Computed values

At the HSE06 with spin-orbit coupling where it matters, at 300 K level, Cu₂MgSiSe₂S₂ (No. 5) shows a hole density-of-states effective mass (HSE06) of 1.15 m0.
According to r2SCAN+rVV10, BiS₂ (No. 12) has a hydrogenic acceptor level depth E_A − E_V of 4.4 meV, an effective Bohr radius of a hydrogenic acceptor of 38.9 Å, a hydrogenic donor ionization energy E_D of 4.6 meV, a donor Bohr radius of 38.3 Å and a static dielectric constant for point-charge screening of 42.9.
At the r2SCANh level, Ga16SnGe7S8 (I-4) shows a computed electronic band gap E_g with SOC included of 1.52 eV, a density of 4.65 g/cm³ and a signed distance to the hull of all other phases (positive above) of 27 meV/atom.
According to r2SCAN meta-GGA, Zr4BC3 (Pm-3m) (no spin) has a density of 6.36 g/cm³, a cohesive energy (E_coh) of 7.32 eV atom⁻¹ and a DOS(E_F) of 0.248 per eV per atom.